formula, space group, system, method, remark, result
the reaction Rh(CH2CHCHCH2)Cp(g) + 9 NH3(g) → Rh(s) + 9 HCN(g) + 29/2 H2(g), -, -, rev-vdW-DF2, "this method missed its lab check, putting depositions too far uphill", "ΔE_rxn (electronic) 18.00 eV; reaction free energy ΔG(T = 200 °C, pi = 1 bar for each gas) 6.07 eV; reaction free energy ΔG(T = 300 °C, pi = 1 bar for each gas) 4.27 eV; reaction free energy ΔG(T = 400 °C, pi = 1 bar for each gas) 2.44 eV"
the reaction MoBr4* → MoBr3* + Br* on Mo/N-terminated β-Mo2N(001), -, -, harmonic transition-state theory on optB88-vdW//rev-vdW-DF2, the same calculation in rev-vdW-DF2 missed its lab check on barriers; it probably has a faster way to split; a reactant or product has no intact minimum, log10 k_fwd (s⁻¹) at 200 °C 6.8; log10 k_fwd (s⁻¹) at 300 °C 7.9; log10 k_fwd (s⁻¹) at 400 °C 8.6; log10 of the reactive sticking coefficient at 300 °C 0.0
"lanthanum-doped Hf0.5Zr0.5O2 in the polar Pca2_1 phase, La on 6.25% of cation sites with compensating V_O on 1.56% of O sites", -, "(001) film at +2% biaxial strain, one quasi-random Hf15Zr15La2O63 cell, uniform polarization reversal through the tetragonal structure", DFT-LDA, "not checked against measurements; the tetragonal structure is no minimum here, so the path may pass by others", "polarization switching barrier 56.8 meV per formula unit; energy of the polarization-reversed state with respect to the starting state, for a fixed dopant arrangement 34.5 meV per formula unit; ½ΔP on switching, c-axis component 43.9 μC cm⁻²"
an extra Li atom in organosilicate glass (SiCOH) with one methyl group to each Si, -, "charge +1, Fermi level at mid-gap, mean over cells' lowest sites", r2SCAN+rVV10 on r2SCAN geometries, not checked against measurements; the glass is a bond-switching model, formation energy with μ_Li = E(bulk Li) -1.39 eV; insertion energy relative to an isolated Li atom -3.01 eV
isolated system of one neutral copper atom and one neutral krypton atom, -, "lowest electronic state found, relative to the separate atoms", scalar-relativistic PBE0, not checked against measurements, V(r = 0.6 Å) 935.7 eV; V(r = 0.7 Å) 542.2 eV; V(r = 0.8 Å) 305.2 eV; V(r = 0.9 Å) 179.1 eV; V(r = 1 Å) 109.6 eV; V(r = 1.1 Å) 69.12 eV
a-InGaZnO (In:Ga:Zn = 4:1:1), -, "In atom (bonded to 5 O; 3.89 Å from the defect) at an O vacancy holding two H (charge +2; as one H on metal and a hydroxyl; the missing O was bonded to 3 In and 1 Ga; nearest metals In at 2.2 Å, In at 2.2 Å, In at 2.3 Å, Ga at 2.4 Å and In at 3.1 Å)", HSE06 on r2SCAN geometries, "such values missed their lab check, which had only other elements; a learned potential made the glass", nuclear quadrupole interaction constant C_Q(¹¹⁵In) -119 MHz
gaseous TiCl4⁺, -, "doublet, cation of: titanium tetrachloride", ωB97X-D3(BJ), -, zero-point vibrational energy 0.154 eV; min. harmonic vib. freq. 84 cm⁻¹; highest harmonic vibrational frequency 594 cm⁻¹
O_i in the Mo(110)-electrode/amorphous Al2O3/Mo(110)-electrode stack with 6.2 nm⁻² of excess O, -, "1.1 Å from the electrode's outer plane at interface 2, 8.9×10¹³ per cm²", LAK, one site in one model; only its sign was checked against measurements, ΔSBH for electrons (positive = increase in effective work function) 0.44 eV
isolated system of one neutral beryllium atom and one neutral zirconium atom, -, "lowest electronic state found, the interaction energy over the bare nuclei's repulsion", scalar-relativistic r2SCAN, not checked against measurements; r2SCAN's free Zr atom has a configuration that isn't the lowest in CCSD(T), screening function at r = 1.3 Å 0.00508; screening function at r = 1.4 Å 0.00370; screening function at r = 1.5 Å 0.00271; screening function at r = 1.6 Å 0.00194; screening function at r = 1.8 Å 0.000685; screening function at r = 2 Å -0.000309
shorted metal-ferroelectric-metal structure of Pca2_1 ZrO2(001) with Pt(111) as top and bottom electrodes, -, "8 cation planes thick, fcc Pt strained to fit the film, abrupt single-domain model, polarization counted from cubic fluorite, planes counted from the interface that the polarization points away from", r2SCAN+rVV10, not checked against measurements; the electrode is strained by up to 5.3%; an electrode reconstructed, DOS at the Fermi level in cation layer 1 0.027 per eV per cation; DOS at the Fermi level in cation layer 2 0.0017 per eV per cation; DOS at the Fermi level in cation layer 3 0.00014 per eV per cation; DOS at the Fermi level in cation layer 4 1.1e-05 per eV per cation; DOS at the Fermi level in cation layer 5 2e-05 per eV per cation; DOS at the Fermi level in cation layer 6 0.00030 per eV per cation
gaseous BMe3(NH2Me), -, -, PBE0-D3(BJ), -, "dipole moment 4.60 D; HOMO energy, E_HOMO -7.33 eV; computed HOMO-LUMO energy gap 6.75 eV; vibrational zero-point energy 482.2 kJ/mol; entropy at 298 K and standard pressure 376 J/(mol K); harmonic frequency of the mode with the highest IR intensity 1015 cm⁻¹"
CoSi2 (cobalt disilicide), -, "(335) facet, fluorite structure, unreconstructed, terrace ending in a whole Si-Co-Si layer, vicinal to (111), third lowest-energy edge termination in PBEsol at midway chemical potentials, whose least coordinated atom is Co with 4 neighbours, with 1 fewer Si atom per period than the crystal and its terraces would have", GGA-PBEsol, not checked against measurements, surface energy per unit area (chemical potentials midway between the pure elements' limits) 2.22 J/m2
Cl substituting for Si at the coincidence interface of tetragonal MoSi2(110) with Si-terminated 3C-SiC(111), -, "substituting on the most open Si site, one solute atom per 0.71 nm², matched at 4:9 surface cells, rotated by 0.1°, SiC strained by -2% and -2.3%", r²SCAN, "not checked against measurements; an idealized interface, with no sites tried inside the SiC", "segregation energy E_seg (zero: solute substituting in bulk MoSi2, negative: bound) -1.97 eV"
bare TiN(100), -, "reaction Mo(PhEt)2 → C16H19Mo* + H* (by C-H scission, on the surface's metal atoms; Mo(PhEt)2 = bis(ethylbenzene)molybdenum) at a full inhibitor layer of trimethoxy(propyl)silane (bound by Si(nPr)(OMe)3 → SiC5H13O2* + CH3O*; 1.7 per nm²), less one molecule per cell,, 1.78 nm² cell, gas at 10 Pa", transition-state theory on rev-vdW-DF2//r2SCAN+rVV10, not checked against measurements; an unconfirmed saddle; its electronic state is in doubt; with estimated vibrations, "Arrhenius activation energy Ea with the adsorbed state as initial state, T = 250 °C 1.12 eV; log10 of the rate constant from the adsorbed state in s⁻¹ at 250 °C 2.1; lg(k_rev/s⁻¹), T = 250 °C -0.9; log10 of the reaction probability per surface collision at 250 °C -9.7"
Ir, Fm-3m, "free-standing 0.82 nm diameter [110] nanowire, 10 atoms per repeat, 300 K, current along the wire", PBEsol + non-self-consistent spin-orbit coupling on rescaled r2SCAN geometries, not checked against measurements; functionals differ widely on its moments, Sharvin conductance 9.33 G₀; ballistic electrical conductance divided by cross-section area 1.39 ×10¹⁵ S/m²; bulk-normalized ballistic conductance per area 0.717; ratio of electrical conductivity to that of the bulk for a common constant relaxation time 0.285
cubic rock salt Al0.75Sc0.25N:O (O on 12.5% of anion sites) with compensating cation vacancies on 4.17% of cation sites, -, "stress-free, one quasi-random Al34Sc12N42O6 cell", HSE06 on r2SCAN+rVV10 geometries, not checked against measurements, "valence band offset relative to the wurtzite phase (anion-aligned) 0.25 eV; conduction band minimum relative to that of the wurtzite phase, anion-aligned -0.71 eV"
the aqueous oxidation of the Si-Si bond of Si(SiH3)2(OH)-SiH3 (a cluster model of silicon) by H2O2, -, "6 further explicit waters, etchant at 1 mol/L, multistep oxidation", ωB97M-V/C-PCM//B3LYP-D4, this method missed its lab check, "G_rel of the reactant complex (RC) at 25 °C, with the infinitely separated reactants set to zero 22.2 kJ/mol; Gibbs energy change at 25 °C on going from the separated reactants to transition state 1 (Si-O formation accompanied by 2 H transfers) 88.3 kJ/mol; relative Gibbs energy of the intermediate adduct (25 °C, separated reactants taken as zero) 91.3 kJ/mol; ΔG(isolated reactants → TS2) at 25 °C (Si-O formation, Si-Si and O-O cleavage and 2 H transfers in TS2) 94.7 kJ/mol; free energy of the product complex with respect to the isolated reactants at 25 °C -498.9 kJ/mol"
substitutional Ti at the Al site of the Σ5 (310)[001] symmetric tilt grain boundary in CsCl-type NiAl, -, one solute atom per 0.78 nm², RPBE, not checked against measurements, min E_seg vs. substitutional solute in bulk NiAl (E_seg < 0: segregation favored) -0.23 eV
"amorphous Si36N22C28H54 (SiCN:H, [H] = 39 at.%)", -, "reaction Si-CH3 + H2 → Si-H + CH4 of one molecule with one Si-CH3 bond, at one 1.88 Å bond picked as typical, with the attacked Si bonded to 4 C, and the leaving C to 3 H and 1 Si at angles of 107°, 113° and 115° to the bond", PBE0-D3(BJ) on r2SCAN+rVV10 geometries, "barely checked against measurements; the glass is a bond-switching model; other bonds change too; probably about 0.2 eV too low, to judge by coupled cluster on molecules", transition-state energy relative to the gas-phase molecule and pristine glass 2.92 eV; reaction barrier measured from the molecule's most stable state beside the bond 3.06 eV
a-InGaZnO (In:Ga:Zn = 4:2:3), -, "Zn atom (neighbours O at 1.87, 1.93 and 1.96 Å; nearest metal Zn at 2.85 Å; 2.19 Å from the defect) at an O vacancy (charge +1; the missing O was bonded to 1 In, 1 Ga and 2 Zn; nearest metals Ga at 1.9 Å, Zn at 2.2 Å, Zn at 2.2 Å, In at 2.9 Å and Ga at 3.2 Å)", r²SCAN, not checked against measurements; a learned potential made the glass; the isotropic part lacks core polarization; this form is never the stable one in HSE06, ⁶⁷Zn isotropic hf coupling 14.0 MHz; ⁶⁷Zn hyperfine tensor eigenvalue closest to zero 7.7 MHz; principal ⁶⁷Zn hyperfine coupling constant of intermediate magnitude 11.7 MHz; principal ⁶⁷Zn hyperfine coupling constant of largest magnitude 22.7 MHz
the gas-phase reaction Te(NEt2)2 → Te(NEt2) + NEt2, -, -, CCSD(T)//PBE0-D3(BJ), not checked against measurements, bond strength as the dissociation enthalpy at T = 298 K 176.7 kJ/mol
amorphous Ga-Zn oxide (Ga:Zn = 2:1), -, "Ga atom (bonded to 4 O; 3.34 Å from the defect) at an O vacancy (charge 0; the missing O was bonded to 2 Ga and 1 Zn; nearest metals Ga at 1.5 Å, Ga at 1.7 Å, Zn at 2.2 Å, Ga at 3.2 Å and Ga at 3.3 Å)", r²SCAN, such values missed their lab check; a learned potential made the glass, nuclear quadrupole coupling constant C_Q of ⁷¹Ga -12.9 MHz; electric field gradient asymmetry parameter 0.57
a-InGaZnO4 (cooling rate 270 K/ps), -, "O atom (bonded to 2 In and 1 Ga at 1.86 to 2.18 Å), defect-free, quenched sample 7", HSE06 on r2SCAN geometries, "such values missed their lab check; a learned potential made the glass; the sign means little, as η is near 1", ¹⁷O quadrupole coupling C_Q (eQV_zz/h) 4.54 MHz
Si4O5N2 (amorphous), -, "one HF molecule, at one cell's bottleneck, centred 1.86 Å from the nearest atom of the undisturbed glass, closest contact H to O 1.43 Å", PBE0-D3(BJ) on r2SCAN+rVV10 geometries, "not checked against measurements; a learned potential made the glass; for the intact gas, which may also react with the glass; the gas reacts beyond the saddle", "percolation barrier for permeation through the glass, measured from the free gas 0.35 eV; Ea for diffusion (highest transition state on the easiest route through the glass vs. the most stable site) 0.82 eV"